Task: estimate the PBEsol+DMFT result for Co2SnTi in P4/mmm (under biaxial strain of -0.5% in the (001) plane).
Answer: largest persistent d-electron local moment in the paramagnet 0.449 Bohr magnetons, largest instantaneous d-shell magnetic moment 1.601 Bohr magnetons and quasi-particle mass in units of the bare band mass 1.733

Task: estimate the PBEsol+DMFT result for BaRuO3 in P63mc (+3% biaxial strain in the (10-10) plane).
Answer: largest persistent d-electron local moment in the paramagnet 0.793 Bohr magnetons, largest instantaneous d-shell magnetic moment 1.705 Bohr magnetons and quasi-particle mass in units of the bare band mass 1.879

Q: What does PBEsol+DMFT give for C5Nb2Si3 in I-4m2?
A: The largest persistent d-electron local moment in the paramagnet is 0.088 Bohr magnetons, the largest instantaneous d-shell magnetic moment is 1.619 Bohr magnetons and the quasi-particle mass in units of the bare band mass is 1.063.

Task: estimate the PBEsol+DMFT result for Al3Co4Cu in P4mm.
Answer: largest persistent d-electron local moment in the paramagnet 1.430 Bohr magnetons, largest instantaneous d-shell magnetic moment 1.805 Bohr magnetons and quasi-particle mass in units of the bare band mass 3.346

Q: What does PBEsol+DMFT give for D022 vanadium trialuminide (under biaxial strain of +2% in the (110) plane)?
A: The largest persistent d-electron local moment in the paramagnet is 0.202 Bohr magnetons, the largest instantaneous d-shell magnetic moment is 1.863 Bohr magnetons and the quasi-particle mass in units of the bare band mass is 1.278.

Task: estimate the PBEsol+DMFT result for Pt4Si5V in P3m1.
Answer: largest persistent d-electron local moment in the paramagnet 0.469 Bohr magnetons, largest instantaneous d-shell magnetic moment 1.958 Bohr magnetons and quasi-particle mass in units of the bare band mass 1.205

Task: estimate the PBEsol+DMFT result for rhombohedral BFO ([1-100], [11-20] shear strain component = +1.8%).
Answer: largest persistent d-electron local moment in the paramagnet 4.686 Bohr magnetons and largest instantaneous d-shell magnetic moment 4.714 Bohr magnetons

Task: estimate the PBEsol+DMFT result for MoSe6Ti3 in R-3 (same cell size and shape as Zr3MoSe6).
Answer: largest persistent d-electron local moment in the paramagnet 1.866 Bohr magnetons and largest instantaneous d-shell magnetic moment 2.385 Bohr magnetons